Calculated properties

Calculations on an O atom (neighbours Ga at 1.91 Å (which has 6 O), In at 2.09 Å (5 O), In at 2.23 Å (6 O)) in a-In-Ga-O (cation ratio In:Ga = 1:2) (defect-free quenched configuration #7, spectral broadening 1 eV, measured ZnO peak used as the energy calibration standard) with r2SCAN with half a core hole (remark: such values missed their lab check; a learned potential made the glass) yield an onset energy of the oxygen K-edge NEXAFS spectrum at the 0.25 Mb level of 531.29 eV, an E_centroid (O K-edge XAS, 528–548 eV) of 538.92 eV, a location of the 1st of 3 maxima in the O K-edge absorption cross-section of 535.8 eV, an O K-edge absorption peak energy (2nd of 3 peaks) of 540.3 eV and an O K-edge photoabsorption peak location (no. 3 of 3) of 546.4 eV.

Calculations on the reaction Si2H6* → 2 SiH3* on Si-terminated CoSi2(111) precovered with 2.7 (Cp) per nm² (surface cell area 1.49 nm²) with rev-vdW-DF2 (remark: this method missed its lab check on clean surfaces' barriers; the barrier may be far too high, as the path may not begin at the reactant's lowest pose; the layer rearranges into a higher form than its reference, and a lower one may exist; the search may have missed a lower arrangement of the layer; the clean surface's cell may differ in width) yield a change in apparent activation energy relative to the clean surface, both measured from the gas phase of 0.85 eV.

Calculations on the reaction Pt(CH2CHCH2)2* → Pt(CH2CHCH2)* + CH2CHCH2* on Si-terminated PtSi(011) (axes b < a < c) precovered with 5.7 Cl per nm² (1.58 nm² cell) with RPBE//rev-vdW-DF2 (remark: the saddle is mainly another motion than the bond's breaking; the reactant is unbound in this method, so this means little) yield an activation barrier relative to the adsorbed reactant of 0.11 eV.

With ωB97X-V, we obtain for the TS of the oxidative addition MoI4(g) + Si2H6(g) → Mo(SiH3)2I4(g) (reaction step 1 of 2 on the singlet potential energy surface) (remark: spin-contaminated) an imaginary frequency magnitude of 66 cm^-1, a Mo···H separation in the additional bonding contact between the reactants of 1.99 angstrom, a Mayer bond order of the additional Mo–H bond between the two reactants of 0.26, a total Hirshfeld charge of the reactant 1 fragment of -0.02 e and an absolute net spin population of the first-reactant fragment of 0.04.

Calculations on gaseous MgCpH (name: (cyclopentadienyl)hydridomagnesium) with G0W0@ωB97X-D3(BJ)//ωB97X-D3(BJ) yield a binding energy of occupied level 1, counted from the highest, with levels of like energy grouped of 9.1 eV.

Calculations on an orthorhombic (Pca2_1) Hf0.5Zr0.5O2(001) ferroelectric capacitor with O-terminated IrO2(100) electrodes at zero bias (8 cation planes thick, ordered alloy, rutile IrO2 strained to fit the film, abrupt single-domain model, polarization counted from cubic fluorite, with 1/2 O removed for each outermost cation at its top interface, polarized toward the top interface) with r2SCAN+rVV10 (remark: not checked against measurements; an electrode reconstructed; the film became distorted at an interface; the reference film became distorted at an interface; includes any change in the interface's reconstruction) yield an O extraction energy from the stoichiometric interface (μO from O2 at 0 K, no correction applied) of 3.10 eV per O removed.

With optB86b-vdW, we obtain for a bilayer of ZrSSe (S-Zr-Se from the bottom) on HfSe2 in AbC AcB stacking (stacking order: bottom → top, anions: uppercase, in-plane lattices: strained to match) (remark: not checked against measurements) a valence band edge Ev relative to the vacuum above the top surface of -5.602 eV and a conduction band edge with respect to the vacuum level above the slab of -5.339 eV.

Calculations on the arsenic–sulfur complex (As_Si–S_C) in 4H-SiC [P63mc] (4H polytype, charge +1, on the Si site with 4 C at 1.89 to 1.90 Å and the C site with 4 Si at 1.88 to 1.90 Å, atom: As with 3 C at 1.92 Å, 3 Si at 2.51 to 2.52 Å and 1 S at 2.67 Å, part of the defect) with PBEsol ΔSCF on r2SCAN geometries (remark: such values missed their lab check) yield an As 3d XPS chemical shift vs. As on the Si site (q = +1) of -1.41 eV.

With ωB97M-V/SMD//B3LYP-D4, we obtain for the second transition state in the aqueous oxidation of the Si-Si bond of SiF3-SiH2BH3⁻ (a cluster model of boron-doped silicon) by HO2⁻ (3 further explicit waters, etchant at 1 mol/L, multistep oxidation; at this point: Si-O forms, Si-Si breaks, O-O breaks and H transfer) (remark: continuum solvation is poor at so high a charge) a Si(central)–Si(leaving) Wiberg index of 0.68, a central Si atomic charge (IAO) of 1.69 e and an intrinsic atomic orbital (IAO) charge of the departing silicon of 0.31 e.

With r2SCAN+rVV10, we obtain for the reaction O-Zr(C5H5)(NMe2)2* + O3 → O-Zr(C5H5)(NMe2)(NMeCH2-OOOH)* (oxidant's insertion; following O-H* + ZrCp(NMe2)3 → O-Zr(C5H5)(NMe2)2* + HNMe2; the grafted Zr is bonded to one O of the surface) on low-cristobalite SiO2(101) with 4.9 single silanol groups per square nanometre (1.63 nm² surface cell) a transition-state interatomic distance of the C–O bond made in the reaction of 3.39 angstrom, a transition-state interatomic distance of the H–O bond made in the reaction of 1.37 angstrom, a transition-state interatomic distance of the C–H bond broken in the reaction of 1.22 angstrom and a lower bound on ν_imag at the transition state of 300 cm^-1.

Calculations on Li on Ge's site in rutile GeO2 [P42/mnm] with DD-RSH-CAM yield a dNN(Li–O) at q = -2 of 1.92 angstrom, a lithium displacement from the lattice site in the -2 charge state of 0.09 angstrom, a dNN(Li–O) at q = -3 of 1.99 angstrom and a lithium displacement from the lattice site in the -3 charge state of 0.01 angstrom.

Calculations on gaseous MoCp2H2 (name: bis(cyclopentadienyl)dihydridomolybdenum) with G0W0@ωB97X-D3(BJ)//ωB97X-D3(BJ) (remark: not checked against measurements) yield a binding energy of occupied level 1, counted from the highest, with levels of like energy grouped of 6.2 eV, a binding energy of occupied level 2, counted from the highest, with levels of like energy grouped of 8.8 eV, a binding energy of occupied level 3, counted from the highest, with levels of like energy grouped of 9.3 eV, a binding energy of occupied level 4, counted from the highest, with levels of like energy grouped of 9.4 eV, a binding energy of occupied level 5, counted from the highest, with levels of like energy grouped of 9.7 eV and a binding energy of occupied level 6, counted from the highest, with levels of like energy grouped of 9.8 eV.

Calculations on B bound to a monovacancy in tetragonal Ta [P42/mnm] (B at an Ta vacancy, lowest-energy inequivalent site, CN = 10 Ta, vacancy E_f included, μ_B from α-rhombohedral B) with r2SCAN+rVV10 on rescaled r2SCAN geometries (remark: not checked against measurements) yield an E_sol (no ZPE) of 0.97 eV.

Calculations on a Cl atom (bonded to Si, and to Si of the surface; Cl-Si 2.18 Å, Cl-surface Si 2.19 Å; one of 2 alike) of intact adsorbed Si2Cl6 on bare (0001) β-Si3N4 (θ = 0.67 nm⁻²) with r2SCAN ΔSCF on r2SCAN+rVV10 geometries (remark: its lab check passed, but had no case like this; the surface is metastable, as it has a lower form; partly dissociated, with a bond stretched by over 18%; at best metastable, as a reacted form is lower) yield a binding energy Eb of the chlorine 2p3/2 level with respect to the vacuum level of the surface without adsorbates (calibrated to one measured line) of 205.97 eV.

With optB88-vdW//rev-vdW-DF2, we obtain for the reaction Ru(CH2CHCH2)2(cod)* → Ru(CH2CHCH2)2* + cod* on Ru(0001) precovered with 1.9 CH2CHCH2 per nm² (1.59 nm² cell, cod: 1,5-cyclooctadiene) (remark: the same calculation in rev-vdW-DF2 missed its lab check on clean surfaces' barriers; DFT didn't follow the whole path; the saddle is mainly another motion than the bond's breaking; the clean surface's value is doubtful) a change in apparent activation energy relative to the clean surface, both measured from the gas phase of 0.64 eV.

With B2GP-PLYP-D3(BJ)//ωB97X-D3(BJ), we obtain for the gas-phase dissociative ionization e⁻ + PtCl2(tmeda) → PtCl2⁺ + tmeda + 2 e⁻ (tmeda: tetramethylethylenediamine) (remark: not checked against measurements) a thermochemical onset at 0 K of 14.11 eV.

Calculations on the gas-phase ligand exchange Co(acac)2 + SiH(CH3)3 → CoH(acac) + Si(CH3)3(OC(CH3)(CHC(CH3)(O))) (acac: acetylacetonate) with transition-state theory with Eckart tunneling on PBE0-D3(BJ)//ωB97X-D3(BJ) (remark: not checked against measurements) yield a log10 rate constant (cm3 molecule-1 s-1, 100 °C, high-P limit) of -28.4, a log10 rate constant (cm3 molecule-1 s-1, 200 °C, high-P limit) of -25.7, a log10 rate constant (cm3 molecule-1 s-1, 300 °C, high-P limit) of -23.8 and a log10 rate constant (cm3 molecule-1 s-1, 400 °C, high-P limit) of -22.6.

With RPBE//r2SCAN+rVV10, we obtain for the removal of one surface atom as CF4(g) on diamond(111), with one H on each top C atom, after replacing 4.6 H per nm² by F (0.88 nm² surface cell) (remark: not checked against measurements; an upper bound; its electronic state is in doubt) an E_rem, lowest value among the sites found, any ligands sourced from the surface of 8.93 eV.

With DFT-r2SCAN, we obtain for ferroelectric Pca21-phase Hf0.5Zr0.5O2 with uncompensated V_O (1.56% of O sites) ((111) film, +2% biaxial strain, Hf16Zr16O63 SQS cell, homogeneous polarization switching with polar and spacer layers interchanged) (remark: not checked against measurements) a ΔE between final and initial polarization states, E_final − E_initial, with dopants kept on their original sites of 4.1 meV per formula unit and a Psp (half the switching charge along c) of 46.4 μC cm⁻².

With DFT-HSE06, we obtain for C on O's site with added H near the interface of amorphous Al2O3 on β-Ga2O3(-201) (interface 1, 0.8 Å deep in β-Ga2O3) (remark: one site in one model) a total spin moment in charge state 0 of 1 μB and a Hirshfeld spin moment of the C atom carrying the most spin, charge state 0 of 0.56 μB.

Calculations on an added helium atom in amorphous W2N (in one cell, at the most stable site, with nearby atoms N 2.17, N 2.31, N 2.31, N 2.42, W 2.69, W 2.87, W 2.93, W 2.96, W 3.02, W 3.05, W 3.06, W 3.11 Å away) with DFT-r2SCAN (remark: a learned potential made the glass) yield a lowest of the three normal-mode frequencies of helium in a rigid host of 302 cm^-1, a frequency of the second-lowest of the three helium vibrational modes with the host held fixed of 403 cm^-1 and a helium vibrational wavenumber in the fixed host (highest of three modes) of 609 cm^-1.

With transition-state theory on PBEsol, we obtain for a single H adatom on V(110) (remark: the same calculation in r2SCAN+rVV10 missed its lab check on barriers) a Γ_hop per path in the easiest direction at 25 °C of 2.5e+08 s⁻¹, a Γ_hop per path in the easiest direction at 100 °C of 2.3e+09 s⁻¹, a Γ_hop per path in the easiest direction at 250 °C of 3e+10 s⁻¹ and a Γ_hop per path in the easiest direction at 400 °C of 1.3e+11 s⁻¹.

Calculations on an O atom (bonded to 1 Al at 1.81 Å and 2 Hf at 1.96 to 2.12 Å; bonded to the added Al; 2.0 Å into the monoclinic HfO2(001) from the electrode's outer plane) at Al on Ta's site (0.3 Å outside the electrode's outer plane) in a stack of TaN(001)/m-HfO2(001)/TaN(001) MIM structure with r2SCAN ΔSCF (remark: atoms' shifts narrowly missed their lab check; one small model of the interface; the stack has a lower, rebuilt form; includes a wider rearrangement of the stack; the shift's zero is unsure by a few tenths of an eV) yield a ΔBE(O 1s) vs. the defect-free m-HfO2(001) mean at 3–5.5 Å from the metal of 0.45 eV.

Calculations on heavily oxygen-doped GaP (F-43m, 1.5×10²¹ dopant atoms/cm³ on 6.25% of the phosphorus sites) (regularly spaced neutral dopants, constrained to the pristine r2SCAN cell, no SO coupling) with HSE06 on r2SCAN geometries (remark: not checked against measurements) yield a VBM shift upon doping, with host-core alignment of -0.145 eV, a Bloch spectral weight of the VB edge of 88 %, a proportion of the VBM wavefunction residing on O of 1.8 %, a spin splitting at the top of the valence band (E_minority − E_majority) of 0.013 eV, a CBM shift upon doping, with host-core alignment of 0.099 eV and a Bloch character retained by the conduction band edge of 83 %.

With r2SCAN molecular dynamics, we obtain for the recoil ejection of Mo from the surface of pristine Mo(100) after an uptake of 10.1 N atoms nm⁻² (single MD trajectory, 7.634 eV outward normal recoil of Mo (9 Mo-Mo, 4 Mo-N surface bonds, depth 0.25 Å below the top atom), cell area 0.79 nm², 0 K) a site-projected magnetic moment of the Mo (atomic spheres) at 176.58 fs of 4.54 μB and a site-projected magnetic moment of the Mo (atomic spheres) at 227.11 fs of 4.56 μB.

Calculations on COOH* → CO2* + H* on Al/Cu-terminated η2-CuAl(001) (axes b < c < a) with harmonic transition-state theory on optB88-vdW//rev-vdW-DF2 (remark: the same calculation in rev-vdW-DF2 missed its lab check on barriers) yield a log₁₀ of the forward rate constant kf (s⁻¹) at 200 °C of 3.8, a log₁₀ of the forward rate constant kf (s⁻¹) at 300 °C of 5.4, a log₁₀ of the forward rate constant kf (s⁻¹) at 400 °C of 6.4 and a log₁₀(k_−1/s⁻¹), reverse step, per site with θ = 1 for each reacting adsorbate, T = 300 °C of -1.2.

Calculations on a Ga vacancy near the SiO2/GaN(1-100) interface (4.3 Å from interface 2 on the GaN side, site with 4 N neighbors) with DFT-HSE06 (remark: one site in one model; this method missed its lab check) yield a U_eff (q = -1) of 0.51 eV and a U_eff (q = -2) of 0.54 eV.

With DFT (LDA), we obtain for a bilayer of GaSe-type GaInSe2 (Se-Ga-In-Se from the bottom) on ZrSe2 in AbC BaaB stacking (stacking order: bottom → top, anions: uppercase, in-plane lattices: strained to match) (remark: not checked against measurements) an energy relative to AbC AccA stacking of 23.08 meV per unit cell, a vertical distance between the nearest atomic planes of adjacent layers of 3.036 angstrom, a potential step (top vacuum minus bottom vacuum) of -328.6 mV, an in-plane rigid-layer mode frequency of 10.8 cm^-1 and a rigid-layer compressional mode frequency of 27.5 cm^-1.

With r2SCAN molecular dynamics, we obtain for the recoil ejection of S from the surface of initially bare monoclinic HfO2(-111), then modified (O replaced by S: 3.1 per nm²) (kick along the outward normal to the S atom, which has 2 S-Hf bonds to the surface and is outermost, 1.31 nm² cell at 0 K) (remark: not checked against measurements; from the kinematics of one elastic head-on hit from behind, so not a sputtering threshold) a minimum He projectile energy E_min for the threshold recoil of 19.7 eV, a minimum Ne projectile energy E_min for the threshold recoil of 8.19 eV, a minimum Ar projectile energy E_min for the threshold recoil of 7.86 eV, a minimum Kr projectile energy E_min for the threshold recoil of 9.70 eV, a minimum Xe projectile energy E_min for the threshold recoil of 12.3 eV and a threshold electron energy for knock-on ejection of 103 keV.

With optB88-vdW//rev-vdW-DF2, we obtain for the reaction NiCp(NO)* → Ni(NO)* + (Cp)* on Ni/Si-terminated NiSi(111) precovered with 2.6 N(CH3)2 per nm² (surface cell area 1.16 nm²) (remark: the same calculation in rev-vdW-DF2 missed its lab check on clean surfaces' barriers; the layer rearranges into a higher form than its reference, and a lower one may exist; an adsorbed state may be short-lived; the path may rise further; only an estimate, as no saddle converged) an activation barrier relative to the adsorbed reactant of 1.54 eV.

Calculations on the nitrogen–silicon complex (N_Ge–Si_Ge) in Ge (most favourable atomic arrangement for each defect charge) with DD-r2SCAN yield a trace of the relaxation volume tensor for q = -1, EF at the VBM of -23.4 Å³, a charge-state -1 relaxation volume, Fermi level pinned to the conduction band edge of -31.1 Å³, a (dE_f/dε_∥)_min over orientations, (001) biaxial strain, tension positive, q = -1, EF = E_VBM of 123 meV/%, a maximum dE_f/dε over defect orientations for biaxial tensile strain in the (001) plane, q = -1, EF at the VBM of 149 meV/%, a rate of change of the formation energy with uniaxial-stress tensile strain along [110], q = -1, Fermi energy at the valence band edge, lowest value over orientations of -11 meV/% and a maximum strain derivative of the defect formation energy over orientations, uniaxial tension along [110], charge state -1, Fermi level at the VBM of 139 meV/%.

With DFT-PBEsol, we obtain for the band of the rock of CH3 bonded to Si (the lower in wavenumber of 2 such; one mode per cell) at the reacting site after the step SiMe2(NMe2)2 → SiMe2(NMe2)* + NMe2* on bare α-Al2O3(0001) (1.4 nm² cell) (remark: not checked against measurements; other bonds also changed, which the equation doesn't show; the product may have lower forms; rough, from few k-points) a per-cell infrared absorption intensity summed over x and y in the surface plane of 15 km/mol.